When CaRhF6 in R-3 is calculated with DFT-r2SCAN, the mean Bader effective charge QB of Ca is 1.72 e, the mean Bader effective charge QB of Rh is 2.06 e and the mean Bader effective charge QB of F is -0.63 e.

When CoPtSc₂ in Fm3̄m is calculated with DFT-r2SCAN, the ε″ (interband, 0.5 eV) is 55, the ε″ (interband, 0.75 eV) is 28, the ε″ (interband, 1 eV) is 18, the ε″ (interband, 1.25 eV) is 16, the ε″ (interband, 1.5 eV) is 17 and the ε″ (interband, 2 eV) is 16.

When RhSn₂Y₂ in C2/m is calculated with DFT-r2SCAN, the elastic stiffness constant C44 is 43.6 GPa, the elastic stiffness constant C55 is 48.0 GPa, the elastic stiffness constant C66 is 41.1 GPa, the elastic stiffness constant C15 is -0.9 GPa, the elastic stiffness constant C25 is 9.8 GPa and the elastic stiffness constant C35 is 4.7 GPa.

We ran DFT-r2SCAN on IrRuVZn in F4̄3m and found that its ε″ (interband, 3 eV) is 36 and its ε″ (interband, 5 eV) is 9.5.